Compound	Functional	Remark	Result
single Mg atom adsorbed on Ru(0001) with a monolayer of H in the fcc hollow sites	rev-vdW-DF2	the same calculation in r2SCAN+rVV10 missed its lab check on barriers	hopping diffusion barrier in the easiest direction 0.456 eV
lone Y ad-atom on Cu(100)	DFT-PBEsol	the same calculation in r2SCAN+rVV10 missed its lab check on barriers	hopping diffusion barrier in the easiest direction 0.298 eV
lone Pt ad-atom on Rh(111)	r2SCAN+rVV10	this method missed its lab check on barriers; the slab's magnetism may be an artefact	hopping diffusion barrier in the easiest direction 0.200 eV
isolated tantalum adatom on the (111) surface of aluminum subjected to 3% tensile biaxial strain	r2SCAN+rVV10	not checked against measurements	hopping diffusion barrier in the easiest direction 0.393 eV; barrier for exchange with a surface atom 0.151 eV
lone Re ad-atom on W(100)	RPBE	the same calculation in r2SCAN+rVV10 missed its lab check on barriers	hopping diffusion barrier in the easiest direction 2.170 eV; hopping diffusion barrier in the second easiest direction 2.231 eV; barrier for exchange with a surface atom 2.008 eV
lone F ad-atom on Pt(100)	r2SCAN+rVV10	this method missed its lab check on barriers; a lower route may have been missed	hopping diffusion barrier in the easiest direction 0.269 eV
a single Ge adatom on Ta(110)	DFT-PBEsol	the same calculation in r2SCAN+rVV10 missed its lab check on barriers	hopping diffusion barrier in the easiest direction 0.606 eV
a single In adatom on Ag(100)	r2SCAN+rVV10	this method missed its lab check on barriers	hopping diffusion barrier in the easiest direction 0.338 eV; barrier for exchange with a surface atom 0.598 eV